Computed values

transition-state theory on ωB97M-V//r2SCAN+rVV10 with a CCSD(T) cluster correction run on α-cristobalite SiO2(101) with 4.9 single silanols per nm², reaction O-Sb(OEt)2* + H2O → O-Sb(OH)(OEt)* + EtOH (co-reactant's ligand exchange; following O-H* + Sb(OEt)3 → O-Sb(OEt)2* + EtOH; the grafted Sb is bonded to one O of the surface), 1.63 nm² cell (remark: r2SCAN+rVV10 missed its lab check on barriers) finished: common logarithm of the rate constant in s⁻¹ for the adsorbed reactant to cross the barrier at 300 °C = 4.3, common logarithm of the rate constant in s⁻¹ for the adsorbed reactant to cross the barrier at 400 °C = 5.5
HSE run on monoclinic HfO2 (P21/c), Si on Hf's site next to Sn on Hf's site, charge -1, spin 1/2, about C1 symmetry, nucleus: O with 2 Hf at 2.04 to 2.06 Å and 1 Sn at 2.16 Å, 2.16 Å from the atom with the most spin (remark: this charge is never the stable one) finished: PAW-sphere p spin population of the atom = 0.039 electrons